Formula & Symmetry & Case & Method & Remark & Spin polarization around the Fermi energy [%] \\
\hline
Co4Pt5Zn & P4/mmm & (110) surface, 5.7 Å film & r2SCAN+rVV10 & doubtful & -52.90 \\